{"formula": "HCOOH* dissociation to HCOO* + H* on CH2CHCHCH2/Ru(0001) with 2.0 CH2CHCHCH2 species/nm²", "case": "slab cell with a surface area of 1.02 nm²", "xc": "RPBE//rev-vdW-DF2", "transition-state energy relative to the adsorbed reactant [eV]": 0.17, "reverse barrier referenced to the products adsorbed separately [eV]": 1.05, "change in transition-state energy from the clean surface, with both energies relative to the gas [eV]": -0.09}
{"formula": "the reaction Ni(CH2CHCH2)(Cp)* → Ni(cyclo[CCHCHCHCH])(CH2CHCH2)* + H* on Al/Ni-terminated NiAl(110) precovered with 2.1 CH3CH(CH2)CH3 per nm²", "case": "0.94 nm² cell", "xc": "r2SCAN+rVV10//rev-vdW-DF2", "remark": "the same calculation in rev-vdW-DF2 missed its lab check on clean surfaces' barriers", "transition-state energy relative to the adsorbed reactant [eV]": 0.90, "transition-state energy referenced to the vapour-phase reactant [eV]": 0.06, "change in transition-state energy from the clean surface, with both energies relative to the gas [eV]": 0.04}
{"formula": "decomposition of chemisorbed or physisorbed CHN(CH)CHCHN to surface-bound CHN(C)CHCHN and H on Co/Si-terminated CoSi2(110)", "xc": "RPBE//rev-vdW-DF2", "transition-state energy relative to the adsorbed reactant [eV]": 0.98}
{"formula": "CH3CH(CH3)OH* dissociation to CH3C(CH3)OH* + H* on CO/Ir(111) with 7.8 CO species/nm²", "case": "slab cell with a surface area of 1.03 nm²", "xc": "r2SCAN+rVV10//rev-vdW-DF2", "remark": "the same calculation in rev-vdW-DF2 missed its lab check on clean surfaces' barriers; the layer rearranges into a higher form than its reference, and a lower one may exist; the barrier may be too high, as the path starts above the reactants' lowest state; the barrier may be too low, as DFT didn't follow the whole path", "transition-state energy relative to the adsorbed reactant [eV]": 0.75}
{"formula": "the reaction SiI3N(CH3)2* → SiI2N(CH3)2* + I* on Si/Ti-terminated Ti5Si3(0001)", "xc": "r2SCAN+rVV10//rev-vdW-DF2", "remark": "the same calculation in rev-vdW-DF2 missed its lab check; run without spin, with rev-vdW-DF2's change with spin added; the program warned about an electronic state; it probably has a faster way to split; the saddle is mainly another motion than the bond's breaking", "transition-state energy relative to the adsorbed reactant [eV]": 0.00, "transition-state energy referenced to the vapour-phase reactant [eV]": -2.03}
{"formula": "NH3* dissociation to NH2* + H* on CO/Rh(111) with 9.9 CO species/nm²", "case": "slab cell with a surface area of 1.01 nm²", "xc": "RPBE//rev-vdW-DF2", "transition-state energy relative to the adsorbed reactant [eV]": 2.07, "reverse barrier referenced to the products adsorbed separately [eV]": 0.97, "transition-state energy referenced to the vapour-phase reactant [eV]": 1.51, "change in transition-state energy from the clean surface, with both energies relative to the gas [eV]": 0.58}
{"formula": "the reaction SiHCl3* → SiCl3* + H* on Si-terminated tetragonal MoSi2(112) precovered with 5.6 I per nm²", "case": "1.24 nm² cell", "xc": "optB88-vdW//rev-vdW-DF2", "remark": "the same calculation in rev-vdW-DF2 missed its lab check on clean surfaces' barriers; the surface itself rearranges; the barrier may be too high, as the path starts above the reactants' lowest state; the layer rearranges into a higher form than its reference, and a lower one may exist; the search may have missed a lower arrangement of the layer", "transition-state energy relative to the adsorbed reactant [eV]": 2.25}
{"formula": "CH3OH* → CH3O* + H* on Mo(110), 1.1 C6H5CH3 per nm² precoverage", "case": "slab cell with a surface area of 1.75 nm²", "xc": "rev-vdW-DF2", "remark": "this method missed its lab check on clean surfaces' barriers", "transition-state energy relative to the adsorbed reactant [eV]": 0.24, "reverse barrier referenced to the products adsorbed separately [eV]": 1.85}
{"formula": "NH2NH* dissociation to NHNH* + H* at the (111) surface of platinum", "xc": "RPBE//rev-vdW-DF2", "transition-state energy relative to the adsorbed reactant [eV]": 1.01}
{"formula": "cleavage of hydrogen from surface-bound CH3CHNCH3, with CH3CNCH3 and H both staying adsorbed, on Ni2Al3(10-11) terminated by aluminum", "xc": "rev-vdW-DF2", "remark": "this method missed its lab check", "transition-state energy relative to the adsorbed reactant [eV]": 0.57, "transition-state energy referenced to the vapour-phase reactant [eV]": -1.73}
{"formula": "transfer of one chlorine atom from SiH2Cl2* to the surface, leaving SiH2Cl*, on CoSi(100) (Co/Si-terminated, 3.4 preadsorbed CH2CHCH2/nm²)", "case": "slab cell with a surface area of 1.17 nm²", "xc": "RPBE//rev-vdW-DF2", "remark": "the layer rearranges into a higher form than its reference, and a lower one may exist; an adsorbed state may be short-lived; it may split as it lands; the saddle has no imaginary mode on a rigid slab; the reactant is unbound in this method, so this means little", "transition-state energy relative to the adsorbed reactant [eV]": 0.34}
{"formula": "dissociation step Mo(NH3)(CO)5(ad) → Mo(CO)5(ad) + NH3(ad) on β-Mo2N(001) with mixed Mo/N termination", "xc": "optB88-vdW//rev-vdW-DF2", "remark": "the same calculation in rev-vdW-DF2 missed its lab check; only an estimate, as no saddle converged; further bonds break past the saddle", "transition-state energy relative to the adsorbed reactant [eV]": 1.03}
{"formula": "the reaction cyclo[C(CH2)CHCHCHCH]* → cyclo[C(CH2)CCHCHCH]* + H* on Si-terminated ZrSi2(021) (axes c < a < b)", "xc": "RPBE//rev-vdW-DF2", "transition-state energy relative to the adsorbed reactant [eV]": 0.80, "transition-state energy referenced to the vapour-phase reactant [eV]": -0.26}
{"formula": "adsorbed-state conversion of Hf(NH3)Cl3 into Hf(HCl)(NH2)Cl2 on (100)-oriented HfN with hafnium/nitrogen surface termination", "xc": "r2SCAN+rVV10//rev-vdW-DF2", "remark": "the same calculation in rev-vdW-DF2 missed its lab check", "transition-state energy relative to the adsorbed reactant [eV]": 1.71}
{"formula": "reaction SiHC(CH3)(NCH3)2* → Me-amd* + SiH* on Co(0001)", "case": "Me-amd: N,N'-dimethylacetamidinate", "xc": "r2SCAN+rVV10//rev-vdW-DF2", "remark": "the same calculation in rev-vdW-DF2 missed its lab check; its magnetic state may differ from rev-vdW-DF2's; the saddle has no imaginary mode on a rigid slab", "transition-state energy relative to the adsorbed reactant [eV]": 0.10}
{"formula": "SiH3Cl* → SiH3* + Cl* on Ru/Si-terminated RuSi(110) (CsCl-type) with 7.2 Cl per nm² already adsorbed", "case": "slab cell with a surface area of 0.97 nm²", "xc": "RPBE//rev-vdW-DF2", "remark": "the layer rearranges into a higher form than its reference, and a lower one may exist; the saddle has no imaginary mode on a rigid slab; the surface itself rearranges; the reactant is unbound in this method, so this means little", "transition-state energy relative to the adsorbed reactant [eV]": 1.15}
{"formula": "Si3H8(a) → SiH3SiHSiH3(a) + H(a) on Si-terminated Mo3Si(110) predosed to a coverage of 5.9 I atoms/nm²", "case": "slab cell with a surface area of 1.35 nm²", "xc": "r2SCAN+rVV10//rev-vdW-DF2", "remark": "the same calculation in rev-vdW-DF2 missed its lab check on clean surfaces' barriers; it may split as it lands; the layer rearranges into a higher form than its reference, and a lower one may exist", "transition-state energy relative to the adsorbed reactant [eV]": 1.09}
{"formula": "reaction Ti(N(CH3)2)2Cl2* → Ti(N(CH3)2)2Cl* + Cl* on Al-terminated γ-TiAl(110) precovered with 3.7 N(CH3)2 per nm²", "case": "slab cell with a surface area of 1.37 nm²", "xc": "r2SCAN+rVV10//rev-vdW-DF2", "remark": "the same calculation in rev-vdW-DF2 missed its lab check on clean surfaces' barriers; the energy of spin polarization is rev-vdW-DF2's; the program warned about an electronic state; the layer rearranges into a higher form than its reference, and a lower one may exist; the slab's lower magnetic state isn't used", "transition-state energy relative to the adsorbed reactant [eV]": 1.17, "transition-state energy referenced to the vapour-phase reactant [eV]": 0.53}
{"formula": "reaction Rh(CH2CHCH2)* → Rh* + CH2CHCH2* on Al/Rh-terminated RhAl(110) precovered with 3.0 I per nm²", "case": "slab cell with a surface area of 1.01 nm²", "xc": "optB88-vdW//rev-vdW-DF2", "remark": "the same calculation in rev-vdW-DF2 missed its lab check on clean surfaces' barriers; DFT didn't follow the whole path", "transition-state energy relative to the adsorbed reactant [eV]": 1.23, "reverse barrier referenced to the products adsorbed separately [eV]": 1.02, "change in transition-state energy from the clean surface, with both energies relative to the gas [eV]": -0.24}
{"formula": "the reaction MoH2(Cp)* → MoH(Cp)* + H* on Si-terminated Mo5Si3(110)", "xc": "optB88-vdW//rev-vdW-DF2", "remark": "the same calculation in rev-vdW-DF2 missed its lab check", "transition-state energy relative to the adsorbed reactant [eV]": 0.04}
{"formula": "reaction SiH3N(CH3)2* → N(CH3)2* + SiH3* on Ni/Si-terminated NiSi(111) precovered with 0.6 iPr-dad per nm²", "case": "1.54 nm² cell, iPr-dad: 1,4-diisopropyl-1,4-diazabutadiene", "xc": "optB88-vdW//rev-vdW-DF2", "remark": "the same calculation in rev-vdW-DF2 missed its lab check on clean surfaces' barriers; an adsorbed state may be short-lived; the top lies below the separated reactants or products", "transition-state energy relative to the adsorbed reactant [eV]": -0.01}
{"formula": "CH3C(C)CH* → CH2C(C)CH* + H* step on a θ-CuAl2(101) slab with mixed Al/Cu termination", "xc": "RPBE//rev-vdW-DF2", "transition-state energy relative to the adsorbed reactant [eV]": 1.54}
{"formula": "SiH3N(CH3)2* → SiH2N(CH3)2* + H* on the Ni-terminated (100) surface of δ-Ni2Si (b < a < c setting) with 3.8 N(CH3)2/nm² preadsorbed", "case": "slab cell with a surface area of 1.05 nm²", "xc": "RPBE//rev-vdW-DF2", "remark": "the surface itself rearranges; the layer rearranges into a higher form than its reference, and a lower one may exist; the reactant is unbound in this method, so this means little", "transition-state energy relative to the adsorbed reactant [eV]": 0.07}